palladium indium germanide Pd5InGe (P4/mmm, No. 123) by r2SCAN → density ρ 10.60 g/cm^3, E_hull (compound itself excluded from the hull) -13 meV/atom, energy of cohesion 4.35 eV atom⁻¹, density of states at the Fermi level 0.27 per eV per atom
cesium magnesium iodide CsMgI3 (P63/mmc, No. 194) by r2SCAN → density ρ 4.26 g/cm^3, E_hull (compound itself excluded from the hull) -7 meV/atom, energy of cohesion 2.70 eV atom⁻¹
sodium platinum hydride Na3Pt2H9 (P-3m1, No. 164) by r2SCAN → density ρ 5.55 g/cm^3, E_hull (compound itself excluded from the hull) 124 meV/atom, energy of cohesion 2.84 eV atom⁻¹, density of states at the Fermi level 0.18 per eV per atom
potassium barium tin telluride K2BaSnTe4 (I-42m, No. 121) by r2SCAN+rVV10 → density ρ 4.76 g/cm^3, E_hull (compound itself excluded from the hull) 2 meV/atom, energy of cohesion 3.35 eV atom⁻¹ [lab value: K2BaSnTe4 (cubic): density 4.745 g/cm³ (single crystal, calculated from X-ray cell)]
Ca2PBr (R-3m) by r2SCAN → density ρ 2.93 g/cm^3, E_hull (compound itself excluded from the hull) -42 meV/atom
AcCsGeTe4 (P21, No. 4) by r2SCAN → density ρ 5.32 g/cm^3, E_hull (compound itself excluded from the hull) -16 meV/atom, energy of cohesion 3.55 eV atom⁻¹
BaPbO2 (Fdd2) by r2SCAN → density ρ 7.81 g/cm^3, energy of cohesion 4.63 eV atom⁻¹
intermetallic Mg2ZnGa2 (P4/mbm, No. 127) by r2SCAN → density ρ 4.57 g/cm^3, E_hull (compound itself excluded from the hull) 49 meV/atom, energy of cohesion 2.23 eV atom⁻¹, density of states at the Fermi level 0.28 per eV per atom
RbSbClF5 (Cmcm, No. 63) by r2SCAN → density ρ 3.53 g/cm^3, E_hull (compound itself excluded from the hull) 10 meV/atom, energy of cohesion 3.65 eV atom⁻¹
intermetallic SrPb (Pm-3m, No. 221) by LDA → density ρ 7.67 g/cm^3, density of states at the Fermi level 0.53 per eV per atom
Na3BO3 (Pnnm) by r2SCAN → density ρ 2.55 g/cm^3, E_hull (compound itself excluded from the hull) 6 meV/atom, energy of cohesion 4.70 eV atom⁻¹
mercury aluminum sulfide HgAlS2 (P21/c, No. 14) by r2SCAN+rVV10 → density ρ 5.34 g/cm^3, E_hull (compound itself excluded from the hull) 24 meV/atom, energy of cohesion 3.50 eV atom⁻¹
Ca3C3S (P21) by r2SCAN → density ρ 2.61 g/cm^3, E_hull (compound itself excluded from the hull) 40 meV/atom
calcium gallium telluride CaGa2Te4 (I422, No. 97) by r2SCAN → density ρ 5.16 g/cm^3, E_hull (compound itself excluded from the hull) 47 meV/atom, energy of cohesion 3.20 eV atom⁻¹
Y3Ni2 (C2/m) by r2SCAN → density ρ 5.62 g/cm^3, E_hull (compound itself excluded from the hull) 5 meV/atom, energy of cohesion 4.63 eV atom⁻¹, density of states at the Fermi level 0.80 per eV per atom [lab value: Y3Ni2 (P41212): density 5.52 g/cm³ (X-ray density, X-ray diffraction)]
GeB4O7 (P21212, No. 18) by r2SCAN+rVV10 → density ρ 3.41 g/cm^3, E_hull (compound itself excluded from the hull) 100 meV/atom, energy of cohesion 6.39 eV atom⁻¹